{"formula": "one Bi atom on substrate-free monolayer 1H-WS2 with a W-centred vacancy including three of its first-shell S atoms (cut from the top face)", "case": "deposited from above, final relaxed position", "xc": "r2SCAN+rVV10", "Bi Bader charge [e]": 0.39, "Hirshfeld-partitioned spin magnetization on Bi [μ_B]": 0.04, "net spin magnetization [μ_B]": 1, "shortest bismuth–tungsten distance [angstrom]": 2.84}
{"formula": "single Bi adatom on suspended graphene containing a divacancy with its 4 edge atoms alternately replaced by N and O", "case": "in its adsorbed configuration", "xc": "r2SCAN+rVV10", "Bi Bader charge [e]": 0.66, "shortest bismuth–nitrogen distance [angstrom]": 2.29}
{"formula": "GaN (gallium mononitride)", "sg": "F-43m", "case": "bismuth replacing nitrogen at the intrinsic stacking fault on the (111) plane, q = 0", "xc": "r2SCAN", "Q_Bader(Bi), site nearest the fault plane [e]": -0.76, "shortest interatomic distance from Bi at the site adjacent to the fault plane (closest site) [angstrom]": 2.408, "Bader charge of Bi far from the fault [e]": -0.72, "shortest interatomic distance to Bi at a site far from the fault [angstrom]": 2.403, "relaxation volume Ω_rel in the bulk-like region distant from the fault [Å3]": 26.7}
{"formula": "one excess Bi atom in organosilicate low-k dielectric (SiCOH) with 1/4 of bridges as CH2", "case": "charge q = 0, average of all cells", "xc": "r2SCAN", "remark": "the glass is a bond-switching model", "Bader atomic charge of Bi at the migration starting point [e]": 0.31, "total spin moment at the initial state (IS) of the hop [μ_B]": 2.3, "closest-atom distance from Bi at the starting site for migration [angstrom]": 2.88, "host strain energy at the start of the migration path [eV]": 1.55}
{"formula": "Si (elemental silicon)", "sg": "Fd-3m", "case": "bismuth replacing silicon at the intrinsic stacking fault on the (111) plane, net charge 0, dopant plus its carrier, as at high doping levels", "xc": "r2SCAN (VASP)", "Q_Bader(Bi), site nearest the fault plane [e]": -0.2, "closest bismuth–silicon contact at the position nearest the plane of the fault [angstrom]": 2.635, "off-center displacement of Bi at the site closest to the fault plane [angstrom]": 0.01, "Bader charge of Bi far from the fault [e]": -0.2, "smallest bismuth–silicon separation well away from the fault [angstrom]": 2.628, "Bi off-site displacement (far from the fault plane) [angstrom]": 0.00}
{"formula": "Bi adatom on a free-standing 1H-MoS2 monolayer with a V_S2 column vacancy (top and bottom S of the same column missing)", "case": "in its adsorbed configuration", "xc": "r2SCAN+rVV10", "Bi Bader charge [e]": 0.33, "Hirshfeld-partitioned spin magnetization on Bi [μ_B]": 0.27, "net spin magnetization [μ_B]": 1, "shortest bismuth–molybdenum distance [angstrom]": 2.85}
{"formula": "one Bi atom on free-standing monolayer 1H-NbS2 with one S vacancy in the upper face", "case": "where it lands from above", "xc": "rev-vdW-DF2", "Bi Bader charge [e]": 0.50, "Hirshfeld-partitioned spin magnetization on Bi [μ_B]": 0.00, "net spin magnetization [μ_B]": 0, "shortest bismuth–niobium distance [angstrom]": 3.02}
{"formula": "Bi adatom on a free-standing 1H-WSe2 monolayer with a nearest-neighbour Se divacancy in the top layer", "case": "deposited from above, final relaxed position", "xc": "r2SCAN+rVV10", "Bi Bader charge [e]": 0.14, "Hirshfeld-partitioned spin magnetization on Bi [μ_B]": 0.19, "net spin magnetization [μ_B]": 1, "shortest bismuth–tungsten distance [angstrom]": 2.85}